Simulation summary

rhombohedral Zr₆CSb in R3̄ was studied in HISS, where its C33 equals 221.6 GPa, its C44 equals 64.95 GPa, its polycrystalline Poisson's ratio ν (Hill average) equals 0.270, its longitudinal acoustic velocity (polycrystalline average) equals 5.589 km s⁻¹, its polycrystalline transverse sound velocity equals 3.138 km s⁻¹ and its Debye temperature from elastic wave velocities equals 377.8 K.
hexagonal NbAg₂ in P6/mmm was studied in r2SCAN meta-GGA (remark: doubtful), where its C33 equals 368.0 GPa.
rhombohedral CaTiH₄ in R3̄m was studied in HISS, where its C33 equals 200.8 GPa, its C44 equals 68.12 GPa, its polycrystalline Poisson's ratio ν (Hill average) equals 0.216, its longitudinal acoustic velocity (polycrystalline average) equals 7.868 km s⁻¹, its polycrystalline transverse sound velocity equals 4.737 km s⁻¹ and its Debye temperature from elastic wave velocities equals 743.3 K.
Within DFT (PBEsol), trigonal Na₃CrBr₆ in P3̄1c is found to have a C33 of 25.20 GPa, a C44 of 7.36 GPa, a maximum site-projected spin moment of 2.766 μB, a polycrystalline Poisson's ratio ν (Hill average) of 0.333, a longitudinal acoustic velocity (polycrystalline average) of 2.703 km s⁻¹ and a polycrystalline transverse sound velocity of 1.353 km s⁻¹.
rhombohedral Sc₄RuCo₂Zn in R3̄m was studied in DFT (PBEsol), where its C33 equals 198.9 GPa, its C44 equals 51.43 GPa, its polycrystalline Poisson's ratio ν (Hill average) equals 0.318, its longitudinal acoustic velocity (polycrystalline average) equals 5.549 km s⁻¹, its polycrystalline transverse sound velocity equals 2.864 km s⁻¹ and its Debye temperature from elastic wave velocities equals 381.5 K.
Within DFT (PBEsol), tetragonal Mg₄MnSe₄Te in I4̄ is found to have a C33 of 56.15 GPa, a C44 of 19.72 GPa, a maximum site-projected spin moment of 4.255 μB, a polycrystalline Poisson's ratio ν (Hill average) of 0.366, a longitudinal acoustic velocity (polycrystalline average) of 4.197 km s⁻¹ and a polycrystalline transverse sound velocity of 1.928 km s⁻¹.
trigonal NaMgSbCl₆ in P312 was studied in r2SCAN meta-GGA, where its C33 equals 27.60 GPa, its C44 equals 9.50 GPa, its polycrystalline Poisson's ratio ν (Hill average) equals 0.309, its longitudinal acoustic velocity (polycrystalline average) equals 3.717 km s⁻¹, its polycrystalline transverse sound velocity equals 1.955 km s⁻¹ and its Debye temperature from elastic wave velocities equals 220.3 K.
Within r2SCAN meta-GGA, hexagonal Ni₆AlGaSi₄ in P6/mmm is found to have a C33 of 365.1 GPa, a C44 of 78.29 GPa, a polycrystalline Poisson's ratio ν (Hill average) of 0.279, a longitudinal acoustic velocity (polycrystalline average) of 7.013 km s⁻¹, a polycrystalline transverse sound velocity of 3.885 km s⁻¹ and a Debye temperature from elastic wave velocities of 549.7 K.
Within DFT (PBEsol), Fr3HI2 in P-3m1 is found to have a C33 of 13.82 GPa, a C44 of 8.21 GPa, a polycrystalline Poisson's ratio ν (Hill average) of 0.291, a longitudinal acoustic velocity (polycrystalline average) of 1.653 km s⁻¹, a polycrystalline transverse sound velocity of 0.897 km s⁻¹ and a Debye temperature from elastic wave velocities of 81.11 K.
rhombohedral MgSc₂SiSe₆ in R3̄ was studied in HSE06 hybrid DFT, where its C33 equals 111.9 GPa, its C44 equals 26.30 GPa, its polycrystalline Poisson's ratio ν (Hill average) equals 0.281, its longitudinal acoustic velocity (polycrystalline average) equals 4.461 km s⁻¹, its polycrystalline transverse sound velocity equals 2.461 km s⁻¹ and its Debye temperature from elastic wave velocities equals 288.5 K.
MAX-phase Hf₂AlC was studied in DFT (PBEsol), where its C33 equals 268.4 GPa, its C44 equals 108.2 GPa, its polycrystalline Poisson's ratio ν (Hill average) equals 0.193, its longitudinal acoustic velocity (polycrystalline average) equals 5.376 km s⁻¹, its polycrystalline transverse sound velocity equals 3.316 km s⁻¹ and its Debye temperature from elastic wave velocities equals 429.7 K.
trigonal ZrTa₂SiC₄ in P3m1 was studied in DFT (PBEsol), where its C33 equals 249.9 GPa, its C44 equals 41.52 GPa, its polycrystalline Poisson's ratio ν (Hill average) equals 0.363, its longitudinal acoustic velocity (polycrystalline average) equals 5.702 km s⁻¹, its polycrystalline transverse sound velocity equals 2.644 km s⁻¹ and its Debye temperature from elastic wave velocities equals 372.9 K.
rhombohedral NbW₆Al in R3̄m was studied in HSE06 hybrid DFT, where its C33 equals 485.9 GPa, its C44 equals 104.1 GPa, its polycrystalline Poisson's ratio ν (Hill average) equals 0.315, its longitudinal acoustic velocity (polycrystalline average) equals 5.234 km s⁻¹, its polycrystalline transverse sound velocity equals 2.722 km s⁻¹ and its Debye temperature from elastic wave velocities equals 360.7 K.
trigonal NaLi₂YP₂ in P3̄m1 (at the lattice parameters of NaLi₂AcP₂) was studied in DFT (PBEsol), where its C33 equals 7.21 GPa, its C44 equals 33.99 GPa, its polycrystalline Poisson's ratio ν (Hill average) equals -0.064, its longitudinal acoustic velocity (polycrystalline average) equals 4.170 km s⁻¹, its polycrystalline transverse sound velocity equals 3.036 km s⁻¹ and its Debye temperature from elastic wave velocities equals 360.9 K.
Within DFT (PBEsol), trigonal Na₂AlF₆ in P3̄m1 (at a pressure of 15 GPa) is found to have a C33 of 152.1 GPa, a C44 of 29.63 GPa, a polycrystalline Poisson's ratio ν (Hill average) of 0.365, a longitudinal acoustic velocity (polycrystalline average) of 6.679 km s⁻¹, a polycrystalline transverse sound velocity of 3.075 km s⁻¹ and a Debye temperature from elastic wave velocities of 490.8 K.
tetragonal CuTa₂Sb₃ in P4̄m2 was studied in DFT (PBEsol), where its C33 equals 263.8 GPa, its C44 equals 85.93 GPa, its polycrystalline Poisson's ratio ν (Hill average) equals 0.261, its longitudinal acoustic velocity (polycrystalline average) equals 4.679 km s⁻¹, its polycrystalline transverse sound velocity equals 2.662 km s⁻¹ and its Debye temperature from elastic wave velocities equals 328.8 K.
Within r2SCAN meta-GGA, trigonal Mo₃Ir₂NiSi₃ in P3m1 is found to have a C33 of 317.3 GPa, a C44 of 52.71 GPa, a polycrystalline Poisson's ratio ν (Hill average) of 0.409, a longitudinal acoustic velocity (polycrystalline average) of 5.189 km s⁻¹, a polycrystalline transverse sound velocity of 2.035 km s⁻¹ and a Debye temperature from elastic wave velocities of 273.2 K.
Within DFT (PBEsol), trigonal Ru₂Pt₇ in P3̄1m is found to have a C33 of 482.3 GPa, a C44 of 106.8 GPa, a polycrystalline Poisson's ratio ν (Hill average) of 0.340, a longitudinal acoustic velocity (polycrystalline average) of 4.739 km s⁻¹, a polycrystalline transverse sound velocity of 2.332 km s⁻¹ and a Debye temperature from elastic wave velocities of 318.6 K.
Within HSE06 hybrid DFT, LaRhIn4Si2 in P4/mmm is found to have a C33 of 129.0 GPa, a C44 of 45.36 GPa, a polycrystalline Poisson's ratio ν (Hill average) of 0.340, a longitudinal acoustic velocity (polycrystalline average) of 4.173 km s⁻¹, a polycrystalline transverse sound velocity of 2.057 km s⁻¹ and a Debye temperature from elastic wave velocities of 245.1 K.
tetragonal RbCdCl₂Br in P4/mmm (at the lattice parameters of CsCdCl₂Br) was studied in HSE06 hybrid DFT, where its C33 equals 48.61 GPa, its C44 equals 10.03 GPa, its polycrystalline Poisson's ratio ν (Hill average) equals 0.300, its longitudinal acoustic velocity (polycrystalline average) equals 3.460 km s⁻¹, its polycrystalline transverse sound velocity equals 1.849 km s⁻¹ and its Debye temperature from elastic wave velocities equals 195.3 K.
Within r2SCAN meta-GGA, Hf3RhNi2Al3 in P-62m is found to have a C33 of 183.3 GPa, a C44 of 105.5 GPa, a polycrystalline Poisson's ratio ν (Hill average) of 0.322, a longitudinal acoustic velocity (polycrystalline average) of 5.052 km s⁻¹, a polycrystalline transverse sound velocity of 2.591 km s⁻¹ and a Debye temperature from elastic wave velocities of 343.0 K.
trigonal Ba₂NiCu₃Si₂ in P3m1 was studied in HSE06 hybrid DFT, where its C33 equals 111.1 GPa, its C44 equals 10.74 GPa and its polycrystalline Poisson's ratio ν (Hill average) equals 0.308.
tetragonal Ta₆WPd in I4/mmm was studied in r2SCAN meta-GGA, where its C33 equals 279.7 GPa, its C44 equals 105.8 GPa, its polycrystalline Poisson's ratio ν (Hill average) equals 0.332, its longitudinal acoustic velocity (polycrystalline average) equals 4.502 km s⁻¹, its polycrystalline transverse sound velocity equals 2.260 km s⁻¹ and its Debye temperature from elastic wave velocities equals 291.8 K.
Within r2SCAN meta-GGA, tetragonal BaLa₅Se₈ in I4̄ is found to have a C33 of 110.9 GPa, a C44 of 27.10 GPa, a polycrystalline Poisson's ratio ν (Hill average) of 0.294, a longitudinal acoustic velocity (polycrystalline average) of 3.995 km s⁻¹, a polycrystalline transverse sound velocity of 2.157 km s⁻¹ and a Debye temperature from elastic wave velocities of 236.5 K.
Within r2SCAN meta-GGA, tetragonal ZrFeSi in P4/nmm is found to have a C33 of 251.9 GPa, a C44 of 72.23 GPa, a polycrystalline Poisson's ratio ν (Hill average) of 0.250, a longitudinal acoustic velocity (polycrystalline average) of 6.548 km s⁻¹, a polycrystalline transverse sound velocity of 3.781 km s⁻¹ and a Debye temperature from elastic wave velocities of 503.4 K.
Nb3TaRu4 in P4/mmm was studied in r2SCAN meta-GGA, where its C33 equals 359.2 GPa, its C44 equals 64.24 GPa, its polycrystalline Poisson's ratio ν (Hill average) equals 0.349, its longitudinal acoustic velocity (polycrystalline average) equals 5.571 km s⁻¹, its polycrystalline transverse sound velocity equals 2.686 km s⁻¹ and its Debye temperature from elastic wave velocities equals 357.7 K.
tetragonal Y₂Ni₅Si₂ in P4/mmm was studied in r2SCAN meta-GGA, where its C33 equals 178.0 GPa, its C44 equals 68.88 GPa, its polycrystalline Poisson's ratio ν (Hill average) equals 0.328, its longitudinal acoustic velocity (polycrystalline average) equals 5.512 km s⁻¹, its polycrystalline transverse sound velocity equals 2.788 km s⁻¹ and its Debye temperature from elastic wave velocities equals 381.4 K.
tetragonal Os₄Au₅ in I4/mmm was studied in r2SCAN meta-GGA, where its C33 equals 369.4 GPa, its C44 equals 101.3 GPa, its polycrystalline Poisson's ratio ν (Hill average) equals 0.355, its longitudinal acoustic velocity (polycrystalline average) equals 3.975 km s⁻¹, its polycrystalline transverse sound velocity equals 1.886 km s⁻¹ and its Debye temperature from elastic wave velocities equals 250.8 K.
Within BEEF-vdW, rhombohedral Ti₂Co₃Zn in R3̄m is found to have a C33 of 291.0 GPa, a C44 of 66.15 GPa, a polycrystalline Poisson's ratio ν (Hill average) of 0.301, a longitudinal acoustic velocity (polycrystalline average) of 6.210 km s⁻¹, a polycrystalline transverse sound velocity of 3.314 km s⁻¹ and a Debye temperature from elastic wave velocities of 469.8 K.
trigonal InScN₂ in P3̄m1 was studied in r2SCAN meta-GGA, where its C33 equals 243.9 GPa, its C44 equals 106.9 GPa, its polycrystalline Poisson's ratio ν (Hill average) equals 0.321, its longitudinal acoustic velocity (polycrystalline average) equals 6.662 km s⁻¹, its polycrystalline transverse sound velocity equals 3.421 km s⁻¹ and its Debye temperature from elastic wave velocities equals 472.6 K.
Within DFT (PBEsol), hexagonal Al₂CuAgO₄ in P6̄m2 is found to have a C33 of 535.3 GPa, a C44 of 25.97 GPa and a polycrystalline Poisson's ratio ν (Hill average) of 0.323.
Within DFT (PBEsol), rhombohedral Ba₂BiBr in R3̄m is found to have a C33 of 22.59 GPa, a C44 of 16.77 GPa, a polycrystalline Poisson's ratio ν (Hill average) of 0.262, a longitudinal acoustic velocity (polycrystalline average) of 2.600 km s⁻¹, a polycrystalline transverse sound velocity of 1.477 km s⁻¹ and a Debye temperature from elastic wave velocities of 141.6 K.